DFT results

Compound, Space group, experimental value, Theory, Result
cyanospinel potassium tetracyanocadmate, -, "a = 12.87 Å (H1_1 (spinel type), diffraction)", BEEF-vdW, lattice constant a 13.110 Å
zinc-blende BP, F-43m, C44 160 GPa (293 K), r2SCAN, stiffness matrix element C33 361 GPa; stiffness matrix element C44 197 GPa; stiffness matrix element C66 197 GPa